Computed values

PBEsol on HSE06 geometries run on aluminum nitride, Si replacing Al complexed with a vacancy on the Al sublattice (SiAl–VAl), charge -1, spin 1/2, about C1 symmetry, nucleus: Al with 4 N at 1.86 to 1.89 Å, 1.88 Å from the atom with the most spin (remark: the isotropic part lacks core polarization) finished: isotropic hyperfine parameter a for ²⁷Al = -18.5 MHz, axial part b of the aluminum-27 hyperfine interaction (A∥ = A_iso + 2b) = 1.07 MHz
HSE06 run on α-alumina, Ca replacing Al (CaAl), charge +1, spin 1, about C1 symmetry, nucleus: Al with 6 O at 1.80 to 2.12 Å, 2.12 Å from the atom with the most spin (remark: the isotropic part lacks core polarization) finished: isotropic hyperfine parameter a for ²⁷Al = -12.6 MHz, axial part b of the aluminum-27 hyperfine interaction (A∥ = A_iso + 2b) = 0.30 MHz